- amorphous Ga-Zn-O with Ga:Zn = 2:1, Ga atom (bonded to 4 O; 3.87 Å from the defect) at interstitial H (charge +1; as a hydroxyl; nearest metals Ga at 2.4 Å, Zn at 2.5 Å, Zn at 2.6 Å, Ga at 2.8 Å and Ga at 3.1 Å): r2SCAN (remark: not checked against measurements; a learned potential made the glass; without the cell's charged background, about 0.2 eV higher per unit of positive charge; with the core hole its sign may differ) initial-state Ga 1s binding-energy shift (relative to its element's mean in the defect-free film) 0.21 eV, initial-state Ga 1s binding-energy shift (relative to the same atom without the defect) 0.03 eV